interstitial O near the SiO₂/Si₀.₅Ge₀.₅(001) interface, with Si₀.₅Ge₀.₅ strained to match Si, 1.7 Å inside the Si₀.₅Ge₀.₅ from interface no. 1, bonded to 2 Si for the 0 charge state, to 3 Si for the -2 charge state
functional: r2SCAN
remark: one site in one model; a metastable level in HSE06; its depth differs with its charge; the same calculation in HSE06 missed its lab check
(-1/-2) charge transition level above the VBM of Si₀.₅Ge₀.₅: 0.33 eV